Computed values

PbSiCSn (Pmm2, #25) was studied in rev-vdW-DF2, where its N(E) within ~0.2 eV of E_F equals 0.271 states/eV per atom and its ⟨v_F⟩ equals 8.809 10⁵ m/s.
Co2Al5 (C2/m, #12) (+2.4% biaxial strain in the (100) plane) was studied in DFT (LDA), where its N(E) within ~0.2 eV of E_F equals 0.442 states/eV per atom, its strain energy E_s equals 11.95 meV atom⁻¹ and its average in-plane normal stress (+ tensile, − compressive) equals 5.740 GPa.
AuScSTe (R3m, #160) was studied in AM05 (remark: doubtful), where its N(E) within ~0.2 eV of E_F equals 0.043 states/eV per atom.
LiCaGa (P-6m2, #187) was studied in AM05, where its N(E) within ~0.2 eV of E_F equals 0.833 states/eV per atom.
NbMoN2 (P-6m2, #187) (at 2.5 GPa) was studied in rSCAN, where its N(E) within ~0.2 eV of E_F equals 0.385 states/eV per atom.
CoPt2Ni2 (Imm2, #44) was studied in DFT (LDA), where its N(E) within ~0.2 eV of E_F equals 1.376 states/eV per atom, its electron spin polarization in an energy window around E_F equals -54.95 % and its largest single-site spin moment (m_max) equals 1.790 μ_B.
Within RPBE, LaY (R-3m, #166) (at 4 GPa) is found to have a N(E) within ~0.2 eV of E_F of 1.023 states/eV per atom.
Within DFT (LDA), BiSe3 (P4/mmm, #123) (on the lattice of AuSe3) is found to have a N(E) within ~0.2 eV of E_F of 0.475 states/eV per atom.